Computed values

* LiBa2Fe2N3 [C2/c], (010) surface: r²SCAN surface energy 0.82 J/m2
* cubic NbSrO3, (110) facet: r²SCAN surface energy 1.49 J/m2
* V3TiO9 [P2_1, monoclinic]: r2SCAN+U density 3.61 g/cm³, energy above competing phases 37 meV/atom
* calcite-type VBO3, transition: Curie: r2SCAN+U fit to orders, Monte Carlo Curie temperature by the fit to orders 57 K [measured: Curie temperature 32.5 K (calcite type)]
* Mg3InN [Pm-3m]: r²SCAN magnetic moment 0.00 μB/atom
* Y2GeP [Cmcm, orthorhombic]: r2SCAN, Reuss's bound at 300 K Reuss bulk modulus at 300 K by r2SCAN 81.9 GPa
* defect chalcopyrite Ga2CdSe4: r2SCAN+rVV10 magnetic moment 0.00 μB/atom
* Fe5Si2B [I4/mcm, tetragonal], (101) facet: r²SCAN work function 4.30 eV
* Ba2AuBi [Fm-3m], (111) surface: r²SCAN ionization potential 2.89 eV
* Al2IrCr2B2 [Cmmm, orthorhombic]: derived from r2SCAN and from the RPA on formation and cohesion (on r2SCAN's orbitals) disagreement between the RPA's formation energy and the functional's 0.02 eV per atom
* anatase TiO2 [I4_1/amd, tetragonal]: r²SCAN calculated least direct gap 2.86 eV [measured: smallest direct gap 3.5 eV (anatase)]
* AlRuCoTi [F-43m, cubic]: r²SCAN magnetic moment 0.00 μB/atom
* NbCrB [Pnma]: r²SCAN formation energy -0.48 eV/atom
* TiBa2OF6 [Cc, monoclinic]: r²SCAN density 4.89 g/cm³, energy above competing phases 7 meV/atom, cohesive energy 5.67 eV/atom
* K3TeCl [P2_1/m, monoclinic]: QSGW least direct gap by QSGW 4.25 eV
* Sc3Sb2S [P-3m1, trigonal]: r²SCAN density 5.01 g/cm³, energy above competing phases 63 meV/atom, cohesive energy 4.75 eV/atom, states at Fermi level 0.32 per eV per atom
* HfV3O9 [Ama2]: the RPA on the spins' coupling (on r2SCAN+U's orbitals) (remark: too small to rank the orders) lead of parallel spins by the RPA -1 meV per magnetic atom
* η-Cu2Ti4O: r²SCAN (remark: the magnetic order is undecided) magnetic moment 0.32 μB/atom
* Pd5LaSb [P4/mmm, tetragonal]: r2SCAN+rVV10 density 10.06 g/cm³, energy above competing phases 75 meV/atom, cohesive energy 4.81 eV/atom, states at Fermi level 0.35 per eV per atom
* SiTe2 [P21/c]: diffusion Monte Carlo on cohesion (with LDA's fixed nodes) cohesive energy by diffusion Monte Carlo 3.287 eV per atom
* SrRbF3 [R3c, rhombohedral]: r2SCAN+rVV10 density 3.83 g/cm³, energy above competing phases 58 meV/atom, cohesive energy 4.77 eV/atom
* Fe6GeB2 [Immm, orthorhombic], (111) facet: r²SCAN work function 4.81 eV
* Ga4SnSb2Te [I-42m]: HSE06 volume 29.5 Å³/atom
* beta-GaO(OH) [Pmn21], (010) surface: r²SCAN ionization potential 5.51 eV